Calculated properties

CH3(ads) on Rh(211) by r²SCAN+rVV10//rev-vdW-DF2 (remark: the same calculation in rev-vdW-DF2 missed its lab check on binding energies; the slab's lower magnetic state isn't used) -> adsorption free energy in the harmonic approximation at 200 °C and 10 Pa -1.20 eV, adsorption free energy in the harmonic approximation at 300 °C and 10 Pa -0.97 eV, adsorption free energy in the harmonic approximation at 400 °C and 10 Pa -0.73 eV
α-quartz SiO2 (space group P3_221, No. 154), F_O–Al_Si complex, charge -1, spin 1/2, about C1 symmetry, nucleus: F with 1 Al at 1.76 Å, part of the defect, 2.08 Å from the atom with the most spin by DD-PBE0 on HSE06 geometries (remark: this charge is never the stable one) -> Fermi contact hyperfine constant for ¹⁹F 1010 MHz, anisotropic hf coupling A_aniso of ¹⁹F (A∥ = A_iso + 2A_aniso) 213 MHz, Voronoi atomic spin population ρ 0.137 electrons
gas-phase reaction Mo(OEt)5 → Mo(OH)(OEt)4 + C2H4 by transition-state theory on r²SCAN-D4//PBE0-D3(BJ) (remark: not checked against measurements) -> log10 k_uni (s⁻¹) in the high-pressure limit at 200 °C -12.0, log10 k_uni (s⁻¹) in the high-pressure limit at 300 °C -7.5, log10 k_uni (s⁻¹) in the high-pressure limit at 400 °C -4.4
oxygen vacancy with 2 incorporated hydrogen atoms near the interface of amorphous HfO2 on amorphous InGa3Zn2O8, 5.8 Å into the amorphous HfO2 from interface 1 by TASK (remark: one site in one model; a metastable level in HSE06; the passivant doesn't stay bonded at the defect; the same calculation in HSE06 missed its lab check) -> E_t − E_v (+3/+2), a-InGa3Zn2O8 0.40 eV
Mo (110), bare, H2 adsorbed, 1.12 nm² cell by transition-state theory on rev-vdW-DF2//r²SCAN+rVV10 (remark: this method missed its lab check on desorption) -> Arrhenius activation energy of molecular desorption at 250 °C 0.35 eV, log10 of the molecular desorption rate constant in s⁻¹ at 150 °C 10.3, log10 of the molecular desorption rate constant in s⁻¹ at 250 °C 11.1, log10 of the molecular desorption rate constant in s⁻¹ at 350 °C 11.7, log10 of the molecular desorption rate constant in s⁻¹ at 450 °C 12.0
gas-phase ion-pair formation e⁻ + SnCl2(NEt2) → SnCl2⁻ + NEt2⁺ (rearranged) + e⁻ by ωB97M-V//ωB97X-D3(BJ) (remark: not checked against measurements) -> 0 K thermochemical threshold energy 4.54 eV
cubic C (space group Fd-3m, No. 227), Na_C, neutral, 3 unpaired electrons, 1e20 defects/cm³ by PBEsol (partly with r²SCAN force constants) + T-matrix and Boltzmann transport (remark: the same calculation in r2SCAN missed its lab check; leaves out scattering by the defect's spin or reorientation; from a small supercell, whose images affect the defect strongly; rough, as a distortion around the defect is nearly unstable) -> lattice thermal conductivity κ_L at 200 K 695 W m⁻¹ K⁻¹, lattice thermal conductivity κ_L at 400 K 481 W m⁻¹ K⁻¹, lattice thermal conductivity κ_L at 600 K 415 W m⁻¹ K⁻¹
amorphous In-Ga-Zn oxide (In:Ga:Zn = 2:1:1), In atom (bonded to 5 O; to 6 O without the defect; 2.45 Å from the defect) at an O vacancy (charge +2; the missing O was bonded to 2 In and 1 Zn; nearest metals In at 2.5 Å, In at 2.5 Å, Zn at 2.6 Å, Ga at 2.7 Å and Ga at 3.4 Å) by HSE06 on r²SCAN geometries (remark: such values missed their lab check, which had only other elements; a learned potential made the glass; the sign means little, as η is near 1) -> indium-115 quadrupolar coupling C_Q -306 MHz
decomposition of *COH to *OH and *C over γ-TiAl(110) with Al termination by harmonic transition-state theory on optB88-vdW//rev-vdW-DF2 (remark: the same calculation in rev-vdW-DF2 missed its lab check on barriers) -> log₁₀ of the forward rate constant k_f (s⁻¹) at 200 °C 12.6, log₁₀ of the forward rate constant k_f (s⁻¹) at 300 °C 12.7, log₁₀ of the forward rate constant k_f (s⁻¹) at 400 °C 12.7, lg(k_rev/s⁻¹) at 300 °C, site-normalised, unit coverages -1.7
C11b MoSi2 bicrystal with Sn-for-Mo substitution at its (112)[1-10] symmetric tilt boundary, 4.89 solute atoms per nm² by r²SCAN (remark: the solute changed the boundary's structure) -> d_min(Sn-Si) 2.83 Å, Bader charge q_B of the Sn impurity 0.50 e, extra boundary-normal displacement of the grains compared with the clean boundary (positive = expansion) 0.85 Å
W (110), bare, reaction Hf(OtBu)4 → C16H35HfO4* + H* (by C-H scission; Hf(OtBu)4 = tetrakis(tert-butoxo)hafnium) at a full inhibitor layer of 3-hexyne (bound by hexyne → C6H9* + ½ H2; 3.4 per nm²), 1.48 nm² cell, gas at 10 Pa by transition-state theory on rev-vdW-DF2//r²SCAN+rVV10 (remark: not checked against measurements; with estimated vibrations) -> Arrhenius activation energy of the reaction from the adsorbed state at 250 °C 2.63 eV, log10 of the first-order rate constant for reaction of the adsorbed species, in s⁻¹, at 250 °C -15.6, decadic logarithm of the reverse reaction rate constant, k in s⁻¹, at 250 °C 9.4, log10 of the reactive sticking probability at 250 °C -30.6
wurtzite AlN, C_Al, charge -1, atom: Al with 4 N at 1.88 to 1.96 Å and 1 C at 2.21 Å, 2.2 Å from the defect by r²SCAN -> ground-state q_Bader(Al) 2.40 e, Δq_Bader(Al) relative to the pristine bulk 0.00 e
Si(NH2)(OH)2-N(SiH3)2 + H3PO4 reaction in water (Si–N bond breaking, silicon nitride cluster model), 3 further explicit waters, etchant at 1 mol/L, associative path by ωB97M-V/C-PCM//B3LYP-D4 (remark: this method missed its lab check) -> relative free energy of the product complex (PC) at 25 °C, with the sum of the isolated reactants set to zero -14.8 kJ mol⁻¹
overlayer of SiH3 species on the ZrSi2(021) slab terminated by Si atoms (bulk axes c < a < b), 0.92 nm² cell by r²SCAN+rVV10//rev-vdW-DF2 (remark: not checked against measurements; at best metastable in rev-vdW-DF2) -> mean formation energy per adsorbate at 8.7 per nm², against SiH4(g) and H2(g) -0.31 eV, mean formation energy per adsorbate at 9.8 per nm², against SiH4(g) and H2(g) -0.10 eV
ZrCl4 on 4H-polytype SiC(0001) whose top Si atoms each carry one OH, coverage 1.02 per nm², intact by rev-vdW-DF2//r²SCAN+rVV10 (remark: not checked against measurements; an idealized termination) -> adsorption energy (negative if bound) -0.36 eV
hydrogen interstitial (H_i) in amorphous Ga-Zn oxide with Ga:Zn = 1:1, 162-atom sample no. 4 by r²SCAN (remark: a learned potential made the glass; the activation energy is too high, to judge by measurements) -> long-range diffusion barrier relative to the most stable site, q = +1 1.27 eV
bare (111)-oriented iridium surface, N atom (bonded to 2 C and Sn; one of 2 alike) of intact adsorbed Sn(NMe2)4, coverage 0.98 per nm² by PBEsol ΔSCF on r²SCAN+rVV10 geometries (remark: not checked against measurements; partly dissociated, with a bond stretched by over 18%; at best metastable, as a reacted form is lower) -> N 1s binding energy shift with respect to N bound to 2 C and one Sn in gas-phase TDMASn after adding the work function of the adsorbate-free surface -0.67 eV
CuAl2 (space group I4/mcm), Mo migration by the vacancy mechanism, on Al's site, paired with a vacancy of Al, rich limits set by the pure elements or spontaneous vacancies, ignoring other compounds by RPBE on r²SCAN geometries (remark: the same calculation in r2SCAN missed its lab check; diffusion in real samples may be far faster) -> activation energy of diffusion with equilibrium vacancies, Cu-rich 1.87 eV, activation energy of diffusion with equilibrium vacancies, Al-rich 2.10 eV
adlayer of NO on the Si-terminated (111) surface of C54 TiSi2, 1.36 nm² cell by rev-vdW-DF2 (remark: not checked against measurements; the surface itself rearranges; at best metastable in rev-vdW-DF2; a structure isn't fully relaxed) -> average binding energy per adsorbate at 10.3 per nm², with negative meaning bound -2.12 eV
amorphous Ta2O5 with 4.7×10¹⁴ OH/cm², reaction O-H* + RuO4 → O-RuO3(OH)*, 1.27 nm² cell by r²SCAN+rVV10 (remark: one patch of a glass that a learned potential made; the slab has a lower form) -> H–O separation at the saddle point for the bond that forms 1.19 Å, Ru–O separation at the saddle point for the bond that forms 2.07 Å, d_TS(O–H) of the bond cleaved in the reaction 1.25 Å, minimum possible magnitude of the transition state's imaginary frequency 1400 cm⁻¹, ΔE_ZPE of the transition state with respect to the isolated reactants -0.04 eV
monoclinic (P21/c) ZrO2 with Gd on 6.25% of the cation sites and F on 3.12% of the anion sites, stress-free, one quasi-random Zr30Gd2O62F2 cell by HSE (remark: not checked against measurements) -> shortest axis of the pseudocubic unit cell 5.182 Å, intermediate pseudocubic lattice constant 5.211 Å, longest pseudocubic lattice parameter 5.354 Å
gaseous GeCl2(NHMe2)⁺, doublet, cation of: dichloro(dimethylamine)germanium by ωB97X-D3(BJ) -> Hirshfeld charge q(Ge) 0.49 e, Hirshfeld atomic charge of each Cl -0.03 e, Hirshfeld charge on the dimethylamine ligand 0.56 e, Hirshfeld spin on Ge 0.61, unpaired spin population on each chlorine from Hirshfeld analysis 0.14, Hirshfeld spin population on the dimethylamine ligand 0.11
isolated Na⁰–Zr⁰ atom pair, lowest electronic state found, classical scattering by the repulsive part of the potential, by centre-of-mass energy by scalar-relativistic Hartree-Fock (remark: not checked against measurements) -> transport cross-section σ_tr at E = 100 eV 3.52 Å², transport cross-section σ_tr at E = 300 eV 1.91 Å², transport cross-section σ_tr at E = 1000 eV 0.949 Å², transport cross-section σ_tr at E = 3000 eV 0.436 Å²
rhombohedral ZnInGaO4 (space group R3m, No. 160), Re_Zn by HSE -> full width at half maximum of the emission band at 300 K for electron capture at charge +4 0.69 eV